Within r2SCAN, ScAl3 on InGaAs2(001) is found to have an areal energy density of the interface of 0.38 J m-2. Ta/GaSb (100) was studied in r2SCAN, where its areal energy density of the interface equals 0.76 J m-2. TiN/6H-SiC (0001) was studied in r2SCAN, where its areal energy density of the interface equals 1.08 J m-2. Zr3Cu4Si2/ZnO (0001) was studied in r2SCAN, where its areal energy density of the interface equals -2.97 J m-2. Within r2SCAN, HfSi/Si (100), with segregated In is found to have an areal energy density of the interface of 1.79 J m-2. Within r2SCAN, SrSi/Si (111), with segregated Ga is found to have an areal energy density of the interface of 0.39 J m-2. Within r2SCAN, ZrH/ZnO (000-1) is found to have an areal energy density of the interface of -4.97 J m-2. Within r2SCAN, Sr on Ga2AsP(110) is found to have an areal energy density of the interface of -2.55 J m-2. Within r2SCAN, Rh on Cd2SeTe(110) is found to have an areal energy density of the interface of 0.99 J m-2. Nb3Au2 on SiGe(001) was studied in r2SCAN, where its areal energy density of the interface equals 0.34 J m-2. Ti2AlN/Ge (111) was studied in r2SCAN, where its areal energy density of the interface equals -0.71 J m-2. Er3Si5 on Si(001), with segregated Sn was studied in r2SCAN, where its areal energy density of the interface equals 0.96 J m-2. Within r2SCAN, ZrPt3/3C-SiC (100) is found to have an areal energy density of the interface of 1.14 J m-2. Ru2Si on CdTe(110) was studied in r2SCAN, where its areal energy density of the interface equals 1.24 J m-2. HfNi2Si2/AlGaN2 (0001) was studied in r2SCAN, where its areal energy density of the interface equals 0.53 J m-2. NiAl/BP (001) was studied in r2SCAN, where its areal energy density of the interface equals 1.70 J m-2.